Simulation summary

rhombohedral CoI2 (#166) by rev-vdW-DF2 => volume per atom 26.7 Å3/atom